First-principles data

[r2SCAN+rVV10] single Re atom on free-standing graphene with a divacancy co-doped by N and O alternating over its 4 rim sites, where it lands (remark: this method missed its lab check): out-of-plane distance from the centre plane of the sheet = 0.28 Å
[r2SCAN+rVV10] single Ga atom on freestanding 1H-WS2 monolayer with two adjacent S column vacancies (four S atoms missing), where it lands (remark: this method missed its lab check): out-of-plane distance from the centre plane of the sheet = 2.67 Å
[r2SCAN+rVV10] one Br atom on free-standing graphene with a Stone-Wales defect, where it lands: out-of-plane distance from the sheet's midplane = 2.69 Å, Bader effective charge of Br = -0.33 e, magnetic moment of Br inside the projector-augmented-wave sphere = 0.00 μB, d_min(guest Br–sheet C) = 2.24 Å, greatest distance by which a membrane atom is displaced = 0.53 Å, total spin magnetic moment = 0.00 μB
[r2SCAN+rVV10] one Ca atom on free-standing monolayer 1H-MoS2 with O in place of both S atoms of one column, where it lands (remark: this method missed its lab check): out-of-plane distance from the centre plane of the sheet = 2.97 Å
[r2SCAN+rVV10] one Sn atom on free-standing monolayer 1H-MoS2 with Re in place of one Mo, at the transition state for passing through: out-of-plane distance from the centre plane of the sheet = 0.41 Å, QB(Sn) = 1.02 e, μ_Sn (Hirshfeld) = 0.04 μB, total magnetic moment = 1 μB, shortest tin–sulfur distance = 2.31 Å, shortest tin–rhenium distance = 2.48 Å
[r2SCAN+rVV10] one Zr atom on suspended single-layer 1T-HfSe2 with a closest-spaced pair of V_Se, one per face, where it lands (remark: this method missed its lab check): out-of-plane distance from the centre plane of the sheet = 2.00 Å
[r2SCAN+rVV10] single In atom on unsupported pristine monolayer hexagonal BN at 4% equibiaxial tensile strain, where it lands (remark: this method missed its lab check): out-of-plane distance from the centre plane of the sheet = 2.88 Å
[r2SCAN+rVV10] one F atom on free-standing pristine hexagonal bilayer SiO2, where it lands (remark: bonds of the sheet break open): out-of-plane distance from the sheet's midplane = 4.30 Å, Bader effective charge of F = -0.84 e, magnetic moment of F inside the projector-augmented-wave sphere = 0.00 μB, d_min(guest F–sheet Si) = 1.58 Å, greatest distance by which a membrane atom is displaced = 1.11 Å
[r2SCAN+rVV10] single Cl atom on suspended monolayer h-BN with a tetravacancy formed by removing one N and its three nearest neighbours, its 6 edge atoms substituted by O, at the transition state for passing through: out-of-plane distance from the sheet's midplane = 0.05 Å, Bader effective charge of Cl = -0.09 e, magnetic moment of Cl inside the projector-augmented-wave sphere = 0.67 μB, d_min(guest Cl–sheet O) = 2.59 Å, d_min(guest Cl–sheet B) = 2.96 Å, greatest distance by which a membrane atom is displaced = 0.64 Å
[r2SCAN+rVV10] one Sc atom on suspended single-layer 1T-HfS2 with a closest-spaced pair of V_S, one per face, at the transition state for passing through: out-of-plane distance from the centre plane of the sheet = 0.94 Å, QB(Sc) = 1.58 e, shortest scandium–sulfur distance = 2.46 Å, shortest scandium–hafnium distance = 2.88 Å, sheet distortion energy (E_dist) = 2.83 eV
[r2SCAN+rVV10] one Xe atom on free-standing monolayer h-BN with a 13-atom hole (the three rings about one B) whose 9 rim atoms each carry one H, in its physisorption well: out-of-plane distance from the sheet's midplane = 1.51 Å, in-plane radial distance r from the defect center = 0.20 Å, Bader effective charge of Xe = 0.02 e, d_min(guest Xe–sheet H) = 3.27 Å, greatest distance by which a membrane atom is displaced = 0.10 Å, total spin magnetic moment = 0.00 μB
[r2SCAN+rVV10] one Ni adatom on free-standing monolayer h-BN with a four-atom hole (one N and its three neighbours) whose 6 rim atoms each carry one H, at the transition state for passing through: out-of-plane distance from the centre plane of the sheet = 1.12 Å, QB(Ni) = 0.17 e, μ_Ni (Hirshfeld) = 0.11 μB, total magnetic moment = 0.0 μB
[r2SCAN+rVV10] one Zr atom on suspended single-layer 1T-PtSe2 with a closest-spaced pair of V_Se, one per face, at the transition state for passing through: out-of-plane distance from the centre plane of the sheet = 0.38 Å, QB(Zr) = 1.87 e, μ_Zr (Hirshfeld) = 0.15 μB, total magnetic moment = 2 μB, shortest zirconium–platinum distance = 2.42 Å, shortest zirconium–selenium distance = 2.60 Å
[r2SCAN+rVV10] one F atom on free-standing graphene with a single C vacancy whose 3 rim atoms are replaced by N, at the transition state for passing through: out-of-plane distance from the sheet's midplane = 0.24 Å, Bader effective charge of F = -0.31 e, magnetic moment of F inside the projector-augmented-wave sphere = 0.00 μB, d_min(guest F–sheet N) = 1.33 Å, greatest distance by which a membrane atom is displaced = 0.86 Å, E_def(sheet) = 2.02 eV
[r2SCAN+rVV10] one Cr atom on free-standing pristine monolayer 1H-WSe2, at 2% biaxial tension, where it lands (remark: this method missed its lab check): out-of-plane distance from the centre plane of the sheet = 3.36 Å
[r2SCAN+rVV10] one Pb adatom on free-standing monolayer 1H-MoS2 with one Mo replaced by Nb, at the transition state for passing through: out-of-plane distance from the centre plane of the sheet = 0.00 Å, QB(Pb) = 0.63 e, μ_Pb (Hirshfeld) = 0.03 μB, total magnetic moment = 1 μB, shortest lead–sulfur distance = 2.44 Å, shortest lead–molybdenum distance = 2.46 Å